Simulation summary

Ni2AgCuIn2 in P3m1, -3% biaxial strain in the (11-20) plane, other dimensions held by r2SCAN+rVV10 → density of electronic states g(E) within roughly 0.2 eV on either side of the Fermi level 0.419 states/eV per atom, strain energy E_s 27.41 meV/atom, mean in-plane normal stress in the tension-positive convention -10.90 GPa
InMnSn in P4/nmm, no. 129 by r²SCAN (remark: without LO-TO splitting) → highest phonon wavenumber at q = 0 (without LO–TO splitting) 187 cm^-1
Ti₃Mo₂Rh in P4/mmm, no. 123 by PET-OMAD-S (machine-learned potential) → G_Hill 41.30 GPa, aggregate Young's modulus Y (VRH) 114.8 GPa, C11 238.2 GPa, C12 154.5 GPa, C13 126.8 GPa, C33 268.7 GPa
Mg₃ZrAg₄ in P4/mmm, no. 123 by GGA-PBEsol → room-temperature resistivity 25.6 μΩ·cm